Ba2Sr(AsO4)2 (01-15) (space group #166)
functional: r2SCAN meta-GGA
surface energy: 0.64 J/m²

CdAlSbSe (space group R3m), (01-15) surface
functional: r2SCAN+rVV10
remark: may be polar
surface energy: 0.77 J/m²

HgSnAs2 (211) (space group #122)
functional: r2SCAN+rVV10
surface energy: 0.58 J/m²

Cd7ZnIn16Br32 (11-1) (space group #12)
functional: r2SCAN meta-GGA
surface energy: 0.11 J/m²

Bi2ZnO4 (100) (space group #130)
functional: r2SCAN meta-GGA
surface energy: 0.10 J/m²

Tl2Pb2Te3 (010) (space group #15)
functional: r2SCAN+rVV10
surface energy: 0.35 J/m²

In3SbSe2 (001) (space group #139)
functional: r2SCAN+rVV10
surface energy: 0.48 J/m²

MnCo4Ga5 (203) (space group #123)
functional: r2SCAN meta-GGA
surface energy: 1.88 J/m²

spinel MgGa2O4 (100)
functional: r2SCAN meta-GGA
remark: may be polar
surface energy: 2.09 J/m²

LuNiBC (001) (space group #129), spin-unpolarized
functional: r2SCAN meta-GGA
surface energy: 1.66 J/m²

AgCdGaTe3 (100) (space group #8)
functional: r2SCAN meta-GGA
remark: may be polar
surface energy: 0.31 J/m²

ZrSnO4 (310) (space group #65)
functional: r2SCAN+rVV10
surface energy: 1.68 J/m²